Calculated properties

cubic In2O3, pair made of indium-site molybdenum and indium-site aluminum, charge +1, spin 1, on the In site with 6 O at a mean 2.18 Å and the In site with 6 O at a mean 2.19 Å, about C1 symmetry, nucleus: In with 6 O at 2.13 to 2.26 Å, 3.39 Å from the atom with the most spin by PBEsol on HSE06 geometries (remark: not a gapped ground state in this method; rough, as it's sensitive to the k-mesh; the isotropic part lacks core polarization) => isotropic part of the ¹¹⁵In hyperfine interaction 111 MHz, ¹¹⁵In dipolar hyperfine coupling T (A∥ = A_iso + 2T) 2.32 MHz